Calculated properties

r2SCAN+rVV10 run on ScPaSe₄ [C2/m, no. 12] finished: avg. Bader vol. (Sc) = 10.9 Å3, avg. Bader vol. (Pa) = 19.8 Å3, avg. Bader vol. (Se) = 34.6 Å3
HSE06 run on Rb₂AgMgCl₅ [Cmc2₁, no. 36] finished: calculated bandgap energy = 4.4 eV
r2SCAN run on HfPd₂Au₄ [C2/m, no. 12] finished: D(EF) = 0.21 per eV per atom
r2SCAN run on Li₃SmBi₂S₆ [C2/m, no. 12] finished: average electron effective mass = 0.57 mₑ
r2SCAN+U run on Sr₆Ca₂CuCo₇O₂₄ [P1, no. 1] finished: Cu local moment = -0.57 μB
r2SCAN run on Mn₁₇Si₂C₄ [P2₁/m, no. 11] finished: mean Bader effective charge QB of Mn = 0.44 e, mean Bader effective charge QB of Si = -0.73 e, mean Bader effective charge QB of C = -1.51 e
r2SCAN run on Ni₃RhAl₄ [P4/mmm, no. 123] finished: intensity reflection coefficient at 450 nm = 41 %, intensity reflection coefficient at 550 nm = 38 %, intensity reflection coefficient at 633 nm = 44 %, intensity reflection coefficient at 650 nm = 48 %
r2SCAN+U run on Mn₂Cm₂O₇ [Fd3̄m, no. 227] finished: N_3d(EF) of Mn in states/(eV·Mn atom) = 0.020, Cm 6d partial density of states at the Fermi level per eV per Cm atom = 0.003, Cm 5f partial density of states at the Fermi level per eV per Cm atom = 0.042, N_2p(EF) of O in states/(eV·O atom) = 0.010
r2SCAN run on ScMgCu [P6̄2m, no. 189] finished: mean Bader effective charge QB of Sc = 1.43 e, mean Bader effective charge QB of Mg = 1.36 e, mean Bader effective charge QB of Cu = -2.79 e
r2SCAN run on Ba₂Sr₃Pd₂ [C2/m, no. 12] finished: Sr–Pd nearest-neighbor distance = 3.12 angstrom, Ba–Pd nearest-neighbor distance = 3.15 angstrom
r2SCAN run on LaScGa₃ [Cmcm, no. 63] finished: absorptive part ε2 of the interband dielectric function averaged from 800 to 2500 nm = 28
r2SCAN+U run on Bi₃NiMn₂O₉ [C2/c, no. 15] finished: absolute value of the nuclear quadrupole coupling constant of manganese = 14.1 MHz, highest NQR transition frequency for Mn = 4.13 MHz
GW (G₀W₀@r2SCAN) run on Sc₆MoO₁₂ [R3̄, no. 148] finished: calculated bandgap energy = 4.1 eV
r2SCAN run on LaCo₂B₂ [I4/mmm, no. 139] finished: free-carrier plasma frequency = 3.78 eV, RMS Fermi velocity = 4.26 ×10⁵ m/s, ρ0 × λ = 15.0 ×10⁻¹⁶ Ω m², lowest plasma frequency ωp = 3.60 eV, largest principal value of ωp = 4.11 eV, ρλ product along the best axis = 12.7 ×10⁻¹⁶ Ω m²
r2SCAN run on HfPt12In3 [P4/mmm] finished: ε′(633 nm) = 7.7, ε2 at 633 nm = 38
r2SCAN+U run on Na₃CoO₄ [Fmm2, no. 42] finished: effective mass of holes in the a direction = 3.6 mₑ, effective mass of holes in the c direction = 17 mₑ